InAl₂As₂Sb (P3m1), neutral missing antimony atom (next to 1 Al and 3 In), 48-atom cell
functional: r2SCAN+rVV10
remark: doubtful
total spin magnetic moment of the cell: 0.334 Bohr magnetons
maximum local spin moment: 0.047 Bohr magnetons

Rb2MgMnF6 (Fm-3m), neutral Li interstitial, 40-atom cell
functional: r2SCAN+rVV10
remark: doubtful: the moment doesn't fit the electron count, so bands are partly filled on this k-mesh
calculated largest spacing between adjacent energy levels near the Fermi level: 3.363 eV
calculated energy of the lowest unoccupied state relative to the highest occupied state: 0.000 eV

(100) NbWMo₄ surface (Cmm2), 6.3 Å film
functional: HISS
E_vac − EF: 3.75 eV

Mg₂Hg₄S₂Te₃Se (Cm)
functional: DFT-LDA
remark: doubtful: it includes the strain energy of another functional's geometry
ΔHf: -0.54 eV per atom

PtNi4Cu4 (I4/mmm), (100) surface, 15.2 Å film
functional: DFT (r2SCAN)
remark: doubtful: the reference from which the result counts may be unsound
specific surface energy: 2.08 J/m2

CsRbMgI₄ (I4mm)
functional: hybrid DFT (HSE06)
ΔHf: -1.52 eV per atom

Mg₄Zn₃NiO₈ (P3m1)
functional: PBEsol+DMFT
maximum dynamically screened moment of a d shell in the paramagnetic state: 1.908 Bohr magnetons
maximum instantaneous local moment of a d shell: 1.933 Bohr magnetons

YScMn₂CSi₂ (Cm)
functional: optB88-vdW
magnetic moment per atom: 0.24 μB per atom

D019 WIr3 (P63/mmc)
functional: DFT-LDA
remark: doubtful
density of states within about 0.2 eV of the Fermi energy: 0.523 states/eV per atom

(100) Cs₂TiBr₅I surface (I4mm), 7.7 Å film
functional: hybrid DFT (HSE06)
avg. NN distance rNN: 2.804 Å
distance between the top and bottom atomic planes of the slab: 7.329 Å
separation of the closest pair of atoms: 2.451 Å

KAcSeTe (R3m), Cl substituting for Se, 1 in 7
functional: hybrid DFT (HSE06)
calculated largest spacing between adjacent energy levels near the Fermi level: 2.424 eV
total spin magnetic moment of the cell: 1 Bohr magnetons
maximum local spin moment: 0.065 Bohr magnetons

(100) Ni₇Al surface (I4/mmm), 3.5 Å film
functional: r2SCAN+rVV10
E_vac − EF: 4.89 eV

BiSb₂GaTe₆ (Cm), 2D slab, 3 layers
functional: HSE06+D3
valence band maximum below the vacuum level: 5.06 eV

ordered ZnAl₀.₇₅In₀.₂₅NO (P1)
functional: DFT (r2SCAN)
harmonic average of the effective mass of holes over crystal directions: 1.627 m₀
median of the optical transition energies: 8.541 eV
mixing energy relative to ZnAlNO and ZnInNO in the Pca21 structure: 16.27 meV/atom

MnAl₃ (Fmmm)
functional: HISS
magnetic moment per atom: 0.93 μB per atom

ZrRuIrAl (F-43m)
functional: revTPSS
calculated Eg: 0.15 eV